[r2SCAN+D3(BJ)] stibnite Sb2S3 (space group Pnma): longest distance from Sb to its first shell of neighbours = 2.836 Å
[DFT (r2SCAN)] CrMnSb2O8 (space group Cmmm, No. 65): longest distance from Sb to its first shell of neighbours = 2.016 Å
[DFT (r2SCAN)] Lu2Sc6SbAs7 (space group Imm2), -1% uniaxial strain along [010]: longest distance from Sb to its first shell of neighbours = 2.912 Å, mean transverse strain = 0.168 %
[DFT (r2SCAN)] Sc4P2SbAsO16 (space group Immm, No. 71), +2.4% uniaxial strain along [010]: longest distance from Sb to its first shell of neighbours = 2.050 Å, mean transverse strain = -0.173 %
[DFT (r2SCAN)] ordered Sb0.5P0.5As2Al2 (space group Imm2, No. 44): longest distance from Sb to its first shell of neighbours = 2.808 Å
[DFT (r2SCAN)] indium antimonide (space group Pmna, No. 53): longest distance from Sb to its first shell of neighbours = 3.191 Å
[DFT-PBEsol] NaSbV4O12 (space group P-1, No. 2), +3% biaxial strain in the (001) plane: longest distance from Sb to its first shell of neighbours = 2.318 Å, strain normal to the (001) plane = -1.069 %
[r2SCAN+D3(BJ)] AgSbS16F6 (space group C2/c, No. 15), at 0.5 GPa: longest distance from Sb to its first shell of neighbours = 1.904 Å, change in volume = -3.289 %
[DFT-PBEsol] Zn2SnGeAsSb3 (space group P1): longest distance from Sb to its first shell of neighbours = 2.820 Å